Computed values

Crystal  Space group  Case  Functional  Remark  Net moment [μB per atom]
Co1 F4 Mn1  -  slab model of the (100) surface, ~10 Å thick ({110} of the parent tetragonal lattice)  PBE+U  not the ground state  1.33
NiTiCl6  R3  sheet, 1 layer  PBE  -  0.25
Co1 Si2  -  slab model of the (110) surface, approximately 8 Å thick, with Cu on the outermost Si sites  BLYP  -  0.03
VSe2  P-3m1  -  PBE+D3(BJ)  not the ground state  0.15